First-principles data

r2SCAN+rVV10 on rescaled rev-vdW-DF2 geometries gives an interstitial H atom beneath the Mo(110) surface (least strongly bound atom of the H adlayer (14.3 nm⁻², 8 per cell), lowest-energy site at a depth of 2.15 to 4.3 Å, other adatoms remaining on the surface) (remark: the same calculation in rev-vdW-DF2 missed its lab check on pure metals) an E_rel with respect to H_ads of 1.27 eV.
BEEF-vdW on rescaled rev-vdW-DF2 geometries gives Si-terminated C54-TiSi₂(111) with subsurface interstitial H (axes a < b < c, the most weakly bound atom of an adsorbed layer of 10.3 H atoms/nm² (7 per cell), with the others left on the surface, most stable site up to 2.15 Å deep) (remark: the same calculation in rev-vdW-DF2 missed its lab check on pure metals; the clean surface is partly reconstructed; the layer reconstructs the surface, and other reconstructions may be lower) an E_rel with respect to H_ads of 0.70 eV.